Simulation summary

compound, case, functional, remark, Bader charge of the reacting Cl atom at the transition state [e]
pristine W(110), "reaction MoCl5 → MoCl4* + Cl* at a full inhibitor layer of 1,2-ethanedithiol (bound by ethanedithiol → C2H5S2* + ½ H2; 3.4 per nm²), slab cell with a surface area of 1.48 nm²", r2SCAN+rVV10, "may include the layer's own decomposition; other bonds change too; the inhibitors move aside, over an unknown barrier", -0.61